Simulation summary

HSE06 + Boltzmann transport with a constant relaxation time gives strontium copper antimonide (SrCu2Sb2) (space group P4/nmm) (r2SCAN structure) (remark: the same calculation in r2SCAN missed its lab check on Hall coefficients for a constant mean free path; so anisotropic that a polycrystal's value can lie far from the mean) a normal Hall coefficient at 295 K (low field along a, negative for n-type conduction) of 3.88 ×10⁻¹⁰ m³/C, a RH (ordinary, B → 0, B ∥ c, T = 295 K, negative if electron-like) of 1.40 ×10⁻¹⁰ m³/C and a 295 K ordinary Hall coeff. (low field, avg. over directions, − for electrons, + for holes) of 3.05 ×10⁻¹⁰ m³/C.

HISS predicts that Ga_Al near the a-Al2O3/a-InGaZnO4 interface (5.1 Å into the amorphous Al2O3 from interface 1, at a site bonded to 5 O) (remark: one site in one model; shallow levels aren't counted) has an equilibrium charge state over the entire bandgap of amorphous InGaZnO4 of 0.00 e.

PBE0-D3(BJ)/SMD//B3LYP-D4 predicts that H3PO4-assisted hydrolysis of the B-O bond in B(OH)F-OSi(OH)3 (a borosilicate glass cluster model) in aqueous solution (3 further explicit waters, etchant at 1 mol/L, associative path) (remark: this method missed its lab check; the change with temperature is unreliable) has a log10 of the Eyring rate constant per bond (s⁻¹) at 80 °C and 1 M etchant of 4.7 and a log10 of the Eyring rate constant per bond (s⁻¹) at 160 °C and 1 M etchant of 4.0.

scalar-relativistic LDA gives an isolated pair of neutral Ne and Sn atoms (lowest electronic state found, relative to the separate atoms) (remark: not checked against measurements) a two-body interaction energy at 1.1 Å separation of 53.75 eV, a two-body interaction energy at 1.2 Å separation of 33.43 eV, a two-body interaction energy at 1.3 Å separation of 20.89 eV, a two-body interaction energy at 1.4 Å separation of 13.16 eV, a two-body interaction energy at 1.5 Å separation of 8.344 eV and a two-body interaction energy at 1.6 Å separation of 5.318 eV.

CCSD(T)//ωB97X-D3(BJ) predicts that the gas-phase dissociation SbH2Me → SbHMe + H (remark: not checked against measurements) has a D_0 of 2.79 eV.

rev-vdW-DF2 predicts that a single Br_Rh defect on a site 2.2 Å under the stepped (211) surface of Rh has a height of the bromine atom over the uppermost atoms of the pristine surface of -1.72 Å, an off-center displacement of Br of 0.56 Å, a minimum Br–Rh interatomic distance of 2.42 Å, a q_Bader(Br) of -0.03 e and a largest atomic displacement in the host lattice of 0.22 Å.

DFT-r2SCAN gives migration of the Al interstitial in 4H-SiC (path: the lowest for long-range travel within one plane, charge +1) (remark: a rival form or path lies close; not checked against measurements) a migration barrier at a hydrostatic volumetric strain of -1.5% of 1.299 eV, a migration barrier at a hydrostatic volumetric strain of +1.5% of 1.262 eV, an Em at -2% biaxial (001) in-plane strain of 1.593 eV, an Em at +2% biaxial (001) in-plane strain of 0.983 eV, a lowest migration barrier over all orientations with uniaxial stress along [100] giving -1% strain of 1.222 eV and a lowest migration barrier over all orientations with uniaxial stress along [100] giving +1% strain of 1.126 eV.

r²SCAN+rVV10 predicts that the band of the C-H stretch of CH3 bonded to O (mixed with the antisymmetric C-H stretch of CH3 bonded to O; one mode per cell) at the reacting site after the step N-H* + Hf(OMe)4 → N-Hf(OMe)3* + MeOH on β-Si3N4(0001) with NH2 and NH coverages of 6.0 and 6.0 nm⁻² (1.5 nm² cell) (remark: not checked against measurements; the product may have lower forms) has an infrared intensity I⊥ (per cell, field perpendicular to the surface plane) of 46 km/mol.

transition-state theory on r²SCAN+rVV10 gives the reaction Hf-O + NH3 → Hf-NH2 + H-O of one molecule with one Hf-O bond in non-crystalline HfSiO4 (at one 1.93 Å bond picked for a low transition state, with the attacked Hf bonded to 6 O, and the leaving O to 2 Hf at an angle of 144° to the bond) (remark: not checked against measurements; a learned potential made the glass; other bonds change too; includes the molecule's move from another atom, where it may react more easily; the attacked bond doesn't fully break; no tunnelling or back reaction) a log10 of the pre-exponential factor in s⁻¹ at 25 °C, including the zero-point contribution of 15.0, a log10 of the pre-exponential factor in s⁻¹ at 400 °C, including the zero-point contribution of 13.8 and a log10 of the pre-exponential factor in s⁻¹ at 900 °C, including the zero-point contribution of 13.5.

rev-vdW-DF2 predicts that CH2C(O)O* on Mo(321) (remark: this method missed its lab check) has a formation energy w.r.t. CH4(g) + H2O(g) + H2(g) of 0.29 eV.

DFT-r2SCAN gives a Zn atom (neighbours O at 1.93, 1.96 and 2.02 Å; nearest metal Zn at 2.99 Å; 2.16 Å from the defect) at an O vacancy (charge +1; the missing O was bonded to 1 In, 1 Ga and 2 Zn; nearest metals Ga at 1.8 Å, Zn at 2.2 Å, In at 2.5 Å, Zn at 2.6 Å and Zn at 3.2 Å) in a-In–Ga–Zn–O with cation ratio In:Ga:Zn = 1:1:4 (remark: not checked against measurements; a learned potential made the glass; the isotropic part lacks core polarization; this form is never the stable one in HSE06) an isotropic HFCC of ⁶⁷Zn of 93.0 MHz, a principal ⁶⁷Zn hyperfine coupling constant of smallest magnitude of 89.0 MHz, an intermediate-magnitude principal value of the ⁶⁷Zn hyperfine tensor of 90.0 MHz and a largest-magnitude principal value of the ⁶⁷Zn hyperfine tensor of 102 MHz.

r²SCAN with a full core hole gives an O atom (neighbours In at 2.12 Å (which has 5 O), In at 2.19 Å (5 O), In at 2.38 Å (5 O)) in a-InGaZnO4 at a low density of 4.75 g/cm³ (defect-free, quenched sample 3, 1 eV broadening, energy scale calibrated to ZnO's measured peak) (remark: not checked against measurements; a learned potential made the glass) a cross section at the 1st of 2 maxima in the O K-edge NEXAFS spectrum of 1.15 Mb and a peak absorption cross section at the oxygen K edge (2nd peak out of 2) of 0.64 Mb.

a collision-limit estimate on ωB97M-V//PBE0-D3(BJ) predicts that the gas-phase reaction Cu(nacnac)(NH3) → Cu(nacnac) + NH3 (nacnac: N,N'-dimethyl-2,4-pentanediiminato) (remark: not checked against measurements) has an upper limit of log10 k∞ (k∞ in s⁻¹) at 200 °C of 8.4, an upper limit of log10 k∞ (k∞ in s⁻¹) at 300 °C of 9.8 and an upper limit of log10 k∞ (k∞ in s⁻¹) at 400 °C of 10.8.

PBEsol + non-self-consistent spin-orbit coupling on rescaled r²SCAN geometries gives an isolated 3.09 nm thick (10-10) slab of Os (space group P6_3/mmc) (26 atomic layers, both faces Os-terminated and cut 0.79 Å above the next layer, 300 K, current along [1-210]) (remark: not checked against measurements; functionals differ widely on its moments) a ballistic conductance per unit width of 41.0 G₀/nm, a ballistic Landauer conductance per cross-sectional area G/A of 1.03 ×10¹⁵ S/m², a ballistic conductance per area normalized to the bulk value of 0.917 and a relative conductivity σ/σ_bulk (constant-τ approximation, same τ for both) of 0.757.

DFT-PBEsol gives an SnS-type monolayer of SnS (at +2% strain along the zigzag axis with the other axis held, relaxed from a polar start) (remark: not checked against measurements; another form is lower than the polar one) a valence band maximum with respect to the top-surface vacuum level of -4.548 eV and a conduction band edge Ec relative to the vacuum level on the upper side of -3.349 eV.

HSE06//r²SCAN+rVV10 gives hydroxylated α-Al2O3(0001), with 5.1 terminal OH and 5.1 bridging OH per nm² (remark: a thin slab's edges, which may be those of its other face) a VBM vs. vacuum of -8.34 eV and a vacuum-aligned conduction band minimum of -1.59 eV.